Calculated properties

With HSE, we obtain for stannite-type copper manganese tin selenide ((001) biaxial strain, ε = +2%) a net magnetization of 0.62 μB/atom.
Calculations on V₂YLaO₈ (I4̄) ((100) biaxial strain, ε = -2%) with HISS yield a calculated minimum direct band gap of 5.180 eV.
Calculations on Co₆Ti₄ScLu (I4/mmm) (pressure: 7.5 GPa) with vdW-DF yield a calculated band gap Eg of 0.00 eV.
Calculations on TiO2 (I-4) (on the lattice of GeO2) with r²SCAN yield a lowest Γ-point phonon frequency excluding acoustic modes (imaginary reported as negative) of 43.48 cm^-1.
With SevenNet-l3i5 (machine-learned potential), we obtain for Al₂AuPdTa₂ (C2/m) an atomic volume of 16.4 Å3/atom.
With GGA-PBEsol, we obtain for Zn₃Si (P6₃/mmc) (remark: doubtful: the cell is unstable against strain in DFT) an elastic modulus C11 of 78.20 GPa, an elastic modulus C12 of 128.0 GPa, an elastic modulus C13 of 72.15 GPa, an elastic modulus C33 of 88.87 GPa and an elastic modulus C44 of -15.41 GPa.
Calculations on Sr₆STeSe₄ (C2/m) with GGA-PBEsol (remark: doubtful) yield a conduction-band effective mass of 0.37 m_e.
Calculations on WNbMo₈ (P1̄) with PET-OMat-S (machine-learned potential) yield a Hill shear modulus of 108.5 GPa, an aggregate Young's modulus Y (VRH) of 283.8 GPa, a Poisson's ratio (Voigt–Reuss–Hill average) of 0.307, a polycrystalline longitudinal elastic wave velocity vl of 6.009 km/s, a polycrystalline shear wave velocity of 3.169 km/s and a Debye temperature (elastic) of 418.2 K.
Calculations on ordered AlP₀.₄As₀.₄Sb₀.₂ (R3m) with GGA-PBEsol yield a lowest Γ-point phonon frequency excluding acoustic modes (imaginary reported as negative) of 44.22 cm^-1.
With AM05, we obtain for Pt₃Mg₂Si (R3̄m) (constrained to the Mg₂Ni₃Si lattice) a near-Fermi-level density of states (DOS, window half-width ≈ 0.2 eV) of 0.244 states/eV per atom.
With r²SCAN, we obtain for ZrS (P-62m) a heat of formation of -1.60 eV atom⁻¹.
With r2SCAN+rVV10, we obtain for Ti3ReNi2 (P4/mmm) a heat of formation of -0.42 eV atom⁻¹.